We ran AM05 on the (100) surface of CaPtAl (P4/nmm) (8.4 Å film) (remark: doubtful: it includes the strain energy of another functional's geometry) and found that its surface energy is 1.18 J/m2.
When the (100) surface plane of CdSn₄Te₅ (I4/m) (19.7 Å thick film) is calculated with optB86b-vdW (remark: doubtful: it includes the strain energy of another functional's geometry), the surface energy is 0.42 J/m2.
When the (100) surface of GaAl4As3Sb2 (I-4m2) (4.2 Å film) is calculated with r2SCAN, the surface energy is 0.58 J/m2.
When the (110) surface plane of Sn₂OFBr (Cmme) (5.1 Å thick film) is calculated with r2SCAN, the surface energy is 0.13 J/m2.
We ran HSE06 on the (112̄0) surface plane of TaMoN (R3m) (7.4 Å thick film) (remark: doubtful: it includes the strain energy of another functional's geometry) and found that its surface energy is 2.86 J/m2.
When the (100) surface of InGa3 (I4/mmm) (8.1 Å film) is calculated with PBEsol, the surface energy is 0.61 J/m2.
We ran r2SCAN on the (010) surface of Mn5Ga6 (Immm) (9.2 Å film) and found that its surface energy is 1.41 J/m2.
We ran EAM (force field) on the (100) surface of TaWMo4 (Cmmm) (6.7 Å film) and found that its surface energy is 2.26 J/m2.
We ran r2SCAN on the (100) surface of Zr4Ag3 (I4/mmm) (6.7 Å film) and found that its surface energy is 1.73 J/m2.
When the (110) surface of MoPtPdNi (P4mm) (5.7 Å film) is calculated with HISS+SOC (remark: doubtful: it includes the strain energy of another functional's geometry), the surface energy is 2.39 J/m2.
We ran PET-OMAD-S (machine-learned potential) on the (110) surface of NbAlC (P4/nmm) (4.4 Å film) and found that its surface energy is 1.47 J/m2.
We ran HSE06 on the (010) surface of Zr2N2O (C2/m) (6.4 Å film) and found that its surface energy is 1.30 J/m2.
When the (110) surface plane of RuPtNi₂Al₄ (P4mm) (4.2 Å thick film) is calculated with r2SCAN, the surface energy is 1.83 J/m2.
When the (100) surface plane of Mg₅Zn₄ (I4/mmm) (4.4 Å thick film) is calculated with r2SCAN, the surface energy is 0.85 J/m2.
When the (100) surface of Sc3GeN (P4/mbm) (12.2 Å film) is calculated with r2SCAN+SOC (remark: doubtful: it includes the strain energy of another functional's geometry), the surface energy is 1.41 J/m2.
We ran LDA on the (010) surface plane of ordered Hf₀.₅Zr₁.₅N (Amm2) (11.4 Å thick film) (remark: doubtful: it includes the strain energy of another functional's geometry) and found that its surface energy is 2.53 J/m2.
We ran SevenNet-l3i5 (machine-learned potential) on the (11-20) surface of NiPtO3 (R-3) (10.3 Å film) (remark: not the ground state) and found that its surface energy is 1.39 J/m2.
We ran bond-order (force field) on the (101̄0) surface plane of Cd₅ZnTe₆ (P31m) (6.8 Å thick film) and found that its surface energy is 0.58 J/m2.
We ran r2SCAN on the (110) surface plane of ordered Mg₀.₂Zn₀.₈Sc (P4/mmm) (9.3 Å thick film) and found that its surface energy is 1.39 J/m2.
When the (100) surface plane of Al₂SSe₂ (Imm2) (11.4 Å thick film) is calculated with PBEsol, the surface energy is 0.49 J/m2.
When the (001) surface of AgAl (Pmmn) (14.2 Å film) is calculated with r2SCAN, the surface energy is 1.46 J/m2.
When the (100) surface of VCo2NiSi5 (Imm2) (7.5 Å film) is calculated with LDA (remark: doubtful: it includes the strain energy of another functional's geometry), the surface energy is 2.28 J/m2.
When the (101̄0) surface plane of BaCa₃Pd (P6₃/mmc) (7.0 Å thick film) is calculated with vdW-DF2 (remark: doubtful: it includes the strain energy of another functional's geometry), the surface energy is 0.35 J/m2.
We ran SevenNet-0 (machine-learned potential) on the (100) surface plane of CaRh₂Si₂ (I4/mmm) (8.1 Å thick film) and found that its surface energy is 1.34 J/m2.